* clean Si(001)-2×1, band of the antisymmetric Si-Cl stretch of Cl bonded to Si (one mode per cell) at the reacting site after the step SiH2Cl2(g) → SiHCl2* + H* (at the two atoms of one dimer (bare Si and bare Ge)), 2.4 nm² cell: PBEsol (remark: not checked against measurements; the product may have lower forms) infrared intensity (per cell, field normal to the surface) 1.0 km/mol
* amorphous SiO2 with 4.1 OH per nm², band of the Si-O stretch of OH bonded to Si (mixed with the bend of OH bonded to Si; motion of the slab's own bonds; the higher in wavenumber of 2 such; one mode per cell) at the reacting site after the step O-H* + O-HfCl3* → (O)2HfCl2* + HCl (earlier: HfCl4 binds at O-H and loses Cl as HCl), 1.5 nm² cell: rev-vdW-DF2 (remark: not checked against measurements; one small patch, and a learned potential made the glass; the product may have lower forms) infrared intensity (per cell, field normal to the surface) 46 km/mol
* NH2/NH-terminated β-Si3N4(0001) (6.0 NH2 nm⁻², 6.0 NH nm⁻²), band of the rock of NH2 bonded to Si (the lower in wavenumber of 2 such; one mode per cell) at the reacting site after the step N-MoF5* + N2H4 → N-MoF4(NHNH2)* + HF (earlier: MoF6 binds at N-H and loses F as HF; one surface proton had also moved), 1.5 nm² cell: PBEsol (remark: not checked against measurements; the product may have lower forms; less sure, as it couples to atoms that were held) infrared intensity (per cell, field normal to the surface) 0.4 km/mol
* m-HfO2(-111) surface without adsorbates, band of the rock of CH3 bonded to N (the highest in wavenumber of 3 such; one mode per cell) at the reacting site after the step SiMe3(NMe2) → SiMe3* + NMe2*, 1.3 nm² cell: r2SCAN+rVV10 (remark: not checked against measurements; the product may have lower forms) infrared intensity (per cell, field normal to the surface) 5.8 km/mol
* Ge(110) surface with all other sites capped by H, band of the bend of GeH bonded to three Ge (mixed with the wag of AsH2 bonded to Ge; 5 modes per cell) at the reacting site after the step AsH3(g) → AsH2* + H* (at two bonded surface atoms (bare Ge and bare Ge)), 1.4 nm² cell: PBEsol (remark: not checked against measurements; the product may have lower forms) infrared intensity (per cell, field normal to the surface) 6.5 km/mol